## ordered ScP0.2As0.8 (Immm, #71)
DFT-PBEsol results
V/N: 19.5 Å3/atom

## ErPd3S4 (Pm-3n, #223), neutral erbium-site vacancy, 32-atom supercell, referenced to the pure elements
PET-OMat-S (machine-learned potential) results
energy of formation: 4.70 eV

## Mg2Cr2O7 (C2/m, #12), (110) surface, slab thickness = 14.8 Å
DFT (r2SCAN) results
E_vac − E_VBM: 5.22 eV

## Mg2MnIBr5 (Cm)
rVV10 results
V/N: 28.3 Å3/atom